Simulation summary

rev-vdW-DF2 gives Sc(acac)3 adsorbed on Al/Sc-terminated Al3Sc(111) precovered with 15.3 Al per nm² (2.03 nm² cell, acac: acetylacetonate) (remark: the surface itself rearranges; an adsorbed state may be short-lived) a shortest Sc–Al bond length between adsorbate and surface of 3.29 Å, a shortest O–Al bond length between adsorbate and surface of 1.87 Å, a shortest C–Al bond length between adsorbate and surface of 2.11 Å, a longest intra-adsorbate C-C bond length of 1.52 Å, a largest Sc-O bond length inside the adsorbate of 2.26 Å and a largest C-O bond length inside the adsorbate of 1.48 Å.